DFT results

SrCuSF [P4/nmm] by r2SCAN, with faces that a learned potential relaxed and DFT didn't => nanoparticle formation energy ΔEf at a size of 5 nm, using slab models relaxed only with a machine-learned interatomic potential -2.211 eV/atom
BiSF [I4/m] by r2SCAN, with faces that a learned potential relaxed and DFT didn't => nanoparticle formation energy ΔEf at a size of 5 nm, using slab models relaxed only with a machine-learned interatomic potential -1.266 eV/atom
NbO(PO4) [P4/n] by r2SCAN, with faces that a learned potential relaxed and DFT didn't => nanoparticle formation energy ΔEf at a size of 5 nm, using slab models relaxed only with a machine-learned interatomic potential -2.581 eV/atom
Ba₂Pt₂BBr₂ [I4/mmm] by r2SCAN, with faces that a learned potential relaxed and DFT didn't => nanoparticle formation energy ΔEf at a size of 5 nm, using slab models relaxed only with a machine-learned interatomic potential -1.343 eV/atom